Formula	Space group	Case	Theory	Specific surface energy [J/m^2]
ordered Mg₀.₇₅Hg₀.₂₅O	Pmn2₁	(210) surface	r2SCAN	1.2
Ta-Mo-Ir compound Ta₂MoIr	Fm3̄m	(110) surface	r2SCAN	2.6
Y-Ag-Hg compound Y₂AgHg	Fm3̄m	(111) surface	r2SCAN	1.1
ordered Hg₀.₂₅Zn₀.₇₅Se	P4̄3m	(100) surface	r2SCAN	0.5
monoclinic Ga2S3	Cc	(10-1) surface	r²SCAN+rVV10	0.6
IrO₃ (iridium oxide)	R3̄c	(213̄1) surface	r2SCAN	0.9
Ag₄CdGe₂S₇	Cc	(100) surface	r²SCAN+rVV10	0.5
AgGaTeS	Cc	(221) surface	r²SCAN+rVV10	0.5
Li₃GdBr₆ (lithium gadolinium bromide)	C2	(221̄) surface	r²SCAN+rVV10	0.2
ZrAl3-type MgPd₃	-	(001) surface	r2SCAN	1.6
Y2CTe	P63/mmc	(21-30) surface	r2SCAN	0.9
Rb16Hg7MnF32	P4/mmm	(100) surface	r2SCAN	0.2
La₃Au₃Sb₄ (lanthanum gold antimonide)	I4̄3d	(110) surface	r2SCAN	0.9
AgMg₂AlS₄ (silver magnesium aluminum sulfide)	Pmn2₁	(230) surface	r²SCAN+rVV10	0.7
ullmannite-type NiSbSe	-	(100) surface, no spin	r2SCAN	0.5
MgSnO3	R32	(10-10) surface	r2SCAN	1.7